Simulation summary

Compound, System, Theory, Remark, Result
P63/mmc AlTi4N3(0001)/Pm-3m ScPt(111) interface, -, r2SCAN+rVV10, -, work of separation 3.76 J/m²; shortest distance across 2.51 Å; contact potential 0.53 eV
P21/m TaS3(10-2)/I4/mcm Hf2Si(101) interface, -, r2SCAN+rVV10, -, work of separation 2.31 J/m²; shortest distance across 2.18 Å; contact potential 1.24 eV
Mo(110) on YVO4(100) (zircon structure), -, r2SCAN+rVV10, this method failed a lab check: a work of adhesion's change between two substrates, work of separation 1.46 J/m²; work of adhesion (at most twice the metal's surface energy) 1.46 J/m²; contact angle 125 degrees
Pm-3m CoGa(110)/P21/c La2SiO5(100) interface, -, r2SCAN+rVV10, this method failed a lab check: work of separation, work of separation 0.81 J/m²
Sb_Si at the A-type CoSi2/Si(111) interface, 1.95×10¹⁴ cm⁻², DFT (r2SCAN), an idealized interface; this method failed its lab check, electron barrier 0.14 eV; hole barrier 0.63 eV
vertical PtS2/HfS2 heterostructure of monolayers, -, HSE06 with r2SCAN's spin-orbit shift, -, calculated lower sheet's gap 2.007 eV; calculated upper sheet's gap 2.621 eV
Pt5Ga3 deposited on AlP(001), -, DFT (r2SCAN), -, interface energy 0.30 J/m²
Ia-3 Dy2O3(110)/Pnma LaYO3(100) interface, -, r2SCAN+rVV10, -, work of separation 1.57 J/m²; shortest distance across 2.17 Å; interface dipole -0.35 eV